Computed values

ZnTe (space group P6_422), +2.25% biaxial strain in the (0001) plane, other dimensions held; PBEsol; strain energy 8.711 meV per atom; average in-plane stress (tensile positive) 2.483 GPa